Simulation summary

Calculations on KNaCdSiS2Se2 [P1] with PBEsol yield an E_f of -0.8 eV per atom.
Experimentally, TiO2 (I41/amd) has a formation enthalpy of -939.7 kJ/mol (anatase, 298 K). Calculations on anatase TiO2 [I41/amd] with LDA yield an E_f of -3.4 eV per atom.
With PET-MAD-S 1.6 (machine-learned potential), we obtain for HgPdAu6 [I4/mmm] an E_f of 0.0 eV per atom.
With r2SCAN+rVV10, we obtain for CaPd2PSi [I4mm] an E_f of -0.9 eV per atom.